{"compound": "amorphous InGaZnO4", "system": "O atom (bonded to 1 In and 2 Ga; 2.85 Å from the defect) at an O vacancy (charge 0; the missing O was bonded to 1 In, 2 Ga and 1 Zn; nearest metals In at 1.6 Å, Zn at 2.0 Å, Ga at 2.3 Å, Ga at 2.5 Å and Ga at 2.8 Å)", "method": "HSE06 on r²SCAN geometries", "remark": "such values missed their lab check; a learned potential made the glass", "¹⁷O quadrupolar coupling constant C_Q [MHz]": 5.88}